First-principles data

| crystal | symmetry | system | theory | remark | common logarithm of the vacancy content per matrix atom that puts half of the N in N–vacancy complexes at 100 °C | common logarithm of the vacancy content per matrix atom that puts half of the N in N–vacancy complexes at 400 °C | common logarithm of the vacancy content per matrix atom that puts half of the N in N–vacancy complexes at 800 °C |
|---|---|---|---|---|---|---|---|
| Ni₃Si (trinickel silicide) | Pm3̄m, No. 221 | N bound to the Si vacancy | RPBE on rescaled r²SCAN geometries | not checked against measurements | -15.9 | -9.5 | -6.6 |
| RhSi | Pnma | N trapped at a vacancy of Rh | RPBE on rescaled r²SCAN geometries | not checked against measurements | -27.2 | -15.2 | -9.7 |
| IrSi (iridium monosilicide) | Pnma, No. 62 | N bound to the Ir vacancy | RPBE on rescaled r²SCAN geometries | not checked against measurements | -22.2 | -12.5 | -8.0 |
| IrAl | Pm3̄m, No. 221 | N bound to the Ir vacancy | r2SCAN | not checked against measurements; the real crystal is probably full of vacancies, unlike this ideal one | -33.7 | -18.6 | -11.6 |
| Co (cobalt) | P6₃/mmc, No. 194 | vacancy-trapped nitrogen, ferromagnetic | RPBE | not checked against measurements | -7.3 | -4.4 | -3.1 |
| Rh (rhodium metal) | Fm3̄m, No. 225 | vacancy-trapped nitrogen | r2SCAN | not checked against measurements | -12.8 | -7.4 | -4.9 |